Calculated properties

Task: estimate the HSE06+D3(BJ) result for a sheet of Pd2Te2SeS (space group P3m1) (1 layer).
Answer: density of states within about 0.2 eV of the Fermi energy 0.260 states/eV per atom

Task: estimate the PBEsol result for Pd8Au (space group I4/mmm).
Answer: density of states within about 0.2 eV of the Fermi energy 1.981 states/eV per atom

Task: estimate the r2SCAN result for a (110) film of BaVS3 (about 11 Å thick).
Answer: density of states within about 0.2 eV of the Fermi energy 0.301 states/eV per atom, spin polarization near the Fermi level 62.88 % and maximum local spin moment 1.054 μB

Task: estimate the r2SCAN result for a HfPtSi2(010) slab (space group Pmn2_1) (17.1 Å film) (remark: doubtful).
Answer: density of states within about 0.2 eV of the Fermi energy 0.326 states/eV per atom

Q: What does HSE06 give for the (110) surface of Sr2Ir (space group Fm-3m) (7.6 Å film)?
A: The density of states within about 0.2 eV of the Fermi energy is 0.637 states/eV per atom.

Task: estimate the rMS-RPBEl result for a MgScZnIn(110) slab (space group F-43m) (21.6 Å film) (remark: doubtful).
Answer: density of states within about 0.2 eV of the Fermi energy 0.384 states/eV per atom

Q: What does HSE06 give for a MgPtPd4(100) slab (space group Cmmm) (3.9 Å film)?
A: The density of states within about 0.2 eV of the Fermi energy is 0.507 states/eV per atom.

Task: estimate the optPBE-vdW result for a film with its surfaces parallel to the (100) planes of Mg4CuZn (about 13 Å thick, with Ca for the outermost Mg).
Answer: density of states within about 0.2 eV of the Fermi energy 0.530 states/eV per atom